First-principles data

DFT (PBEsol) run on CoPdNi3 (R3m) finished: density of states within about 0.2 eV of the Fermi level = 1.318 states/eV per atom, spin polarisation near the Fermi level = -72.32 %, shear modulus (Hill average) = 99.92 GPa, Young's modulus (Hill average) = 260.8 GPa, elastic constant C11 = 390.9 GPa, elastic constant C12 = 155.4 GPa
optPBE-vdW run on InGaNAs (Pmm2) finished: density of states within about 0.4 eV of the Fermi level = 0.177 states/eV per atom
DFT (PBEsol) run on Br6Rb2Zr, slab model of the (111) surface, about 12 Å thick (on the ordered crystal's own axes), with K for the outermost Rb finished: electron affinity = 3.69 eV
SevenNet-l3i5 (machine-learned potential) run on Hf3S5Te (P31m, trigonal), neutral interstitial F atom (F(i)), 27-atom cell, from the pure elements (remark: doubtful: it includes the strain energy of another functional's geometry) finished: defect formation energy = -2.26 eV
DFT-LDA run on Al3Au2HfPtTiZr (Pm, monoclinic) (remark: doubtful: it includes the strain energy of another functional's geometry) finished: energy of formation = -0.78 eV per atom
HSE12 run on GaP (P42/mnm, tetragonal), (001)-oriented surface, 3.8 Å film finished: electron affinity = 3.28 eV [experiment: GaP (cubic, F-43m): electron affinity = 4 eV]
PET-MAD-S 1.6 (machine-learned potential) run on Sc2GeTe (P63/mmc), P substituting for Ge, 1 in 8 finished: substitution energy = -1.83 eV
r2SCAN-L run on β-B2Mo (R-3m, rhombohedral), Mo-site In (In(Mo)), 25% In finished: density of states within about 0.4 eV of the Fermi level = 0.281 states/eV per atom
PET-OMat-S (machine-learned potential) run on In2Se (Cmcm, orthorhombic), (001)-oriented surface, 12.0 Å film finished: surface energy = 0.10 J/m²
r2SCAN meta-GGA run on Mo2O6W (P42/mnm, tetragonal), (100)-oriented surface, 7.4 Å film finished: work function = 6.16 eV
HSE06 hybrid DFT run on BMn (I41/amd, tetragonal), Mn-site Ti (Ti(Mn)), 1 in 16 (remark: doubtful: it includes the strain energy of another functional's geometry) finished: substitution energy = -1.24 eV
TASK run on Ti2MnS6 (C2/m) finished: largest spin moment on one atom = 3.443 μB
DFT-LDA run on In2PtSc (I4/mmm, tetragonal), (100)-oriented surface, 9.0 Å film (remark: doubtful) finished: density of states within about 0.2 eV of the Fermi level = 0.558 states/eV per atom
r2SCAN meta-GGA run on Au2MnZn (Fm-3m, cubic), (110)-oriented surface, 6.6 Å film finished: surface energy = 1.02 J/m²
DFT (PBEsol) run on Eu2IP (R-3m, rhombohedral) finished: spin polarisation near the Fermi level = 97.10 %, largest spin moment on one atom = 6.769 μB
DFT (PBEsol) run on SSe2Y2 (Immm, orthorhombic) finished: bulk modulus = 48 GPa
r2SCAN meta-GGA run on Ir7Ni2Y3 (C2/m, monoclinic), neutral missing Ir atom (V(Ir)) (7-fold site), 36-atom cell finished: mean outward shift of the defect site's first shell of neighbours = -0.045 Å, largest shift of a host atom = 0.108 Å
SCAN+rVV10 run on Au3Ba4 (R-3m, rhombohedral), (10-11)-oriented surface, 9.4 Å film finished: work function = 2.55 eV
DFT (PBEsol) run on BFe3 (Pnma, orthorhombic), (010)-oriented surface, 13.0 Å film finished: surface energy = 3.35 J/m²
r2SCAN-L run on BaCuO7Si2Sr (P21, monoclinic) finished: net moment = 0.08 μB per atom
r2SCAN+SOC run on N2NbY (P63/mmc, hexagonal), Nb-site Ta (Ta(Nb)), 1 in 8 (remark: doubtful: the average over energy may be far from the value at the Fermi level itself, and can even change the other way) finished: density of states within about 0.4 eV of the Fermi level = 0.024 states/eV per atom
HSEsol run on Ge2Si2Y3 (C2/m, monoclinic), (001)-oriented surface, 20.0 Å film (remark: doubtful: it includes the strain energy of another functional's geometry) finished: surface energy = 1.16 J/m²
DFT-LDA run on Ge3HfN8Si2 (C2/m, monoclinic), N-site C (C(N)) (next to 1 Ge, 1 Hf and 2 Si), 1 in 16 (remark: doubtful: it includes the strain energy of another functional's geometry) finished: substitution energy = 3.90 eV
DFT (PBEsol) run on Cu7Pd2 (P-31m, trigonal), (11-20)-oriented surface, 6.8 Å film finished: work function = 4.81 eV
r2SCAN meta-GGA run on Ag3AsO4 (P-43n, cubic) finished: lattice constant a = 6.144 Å, density = 6.622 g/cm³, mean distance to the nearest neighbour = 1.959 Å, mean distance from As to its 4 nearest neighbours = 1.711 Å [experiment: a = 6.12 Å (cubic (H2_1)), density = 6.657 g/cm³]
PET-OMat-S (machine-learned potential) run on Ag4Mn3Te8 (R-3m, rhombohedral), Mn-site Al (Al(Mn)), 1 in 6 finished: substitution energy = -0.49 eV
optB88-vdW run on AlCoMn2 (F-43m, cubic) (remark: doubtful: the moment doesn't fit the electron count, so bands are partly filled on this k-mesh) finished: calculated gap between filled and empty levels = 0.000 eV
r2SCAN meta-GGA run on Hf2Si2Ta, slab model of the (100) surface, about 14 Å thick (on the ordered crystal's own axes), with Nb for the outermost Hf finished: calculated band gap = 0.00 eV
PET-MAD-S 1.6 (machine-learned potential) run on RhAl3 (P63/mmc), (0001) surface, 7.7 Å film finished: surface energy = 1.62 J/m²
MACE-MPA-0 (machine-learned potential) run on Mo2Nb6Ta3Ti (Immm, orthorhombic) finished: shear modulus (Hill average) = 25.60 GPa, Young's modulus (Hill average) = 73.39 GPa, highest zone-centre vibration of the computed cell = 204.9 cm⁻¹, energy of mixing from Nb6Mo5Ti and Nb6Ta5Ti in the Immm structure = 12.68 meV/atom, Poisson's ratio (Hill average) = 0.434, longitudinal speed of sound in a polycrystal = 4.554 km/s
r2SCAN meta-GGA run on Pd2Ta (I4/mmm, tetragonal), (001)-oriented surface, 8.4 Å film finished: mean distance to the nearest neighbour = 2.724 Å, distance between the film's outermost nuclei = 6.859 Å, shortest distance between two atoms = 2.722 Å
TM run on S2Se6Sn3Ta (P3m1, trigonal), neutral antisite Se on the Sn sublattice (Se(Sn)) (site 3 of 3), 48-atom cell, from the pure elements (remark: doubtful: it includes the strain energy of another functional's geometry) finished: defect formation energy = 2.16 eV